First-principles data

Q: What does r2SCAN+rVV10 shifted to the HSE06 gap give for C6H3ONCl4 [P-1]?
A: The energy at which direct absorption first reaches 1 per micrometre is 3.35 eV, the calculated absorption onset relative to the band gap is 0.20 eV, the energy at which direct absorption first reaches 10 per micrometre is 3.36 eV, the direct-transition absorption coefficient α(589 nm) is 0.00 per μm and the ideal solar conversion efficiency of a 0.5 micron thick PV cell without phonon-assisted absorption is 1.8 %.

Task: estimate the HSE06 hybrid DFT result for Ce2 Ge1 N5 Nb1 [Cmc2₁, #36].
Answer: magnitude of the largest Ce magnetic moment within atomic spheres 0.85 μB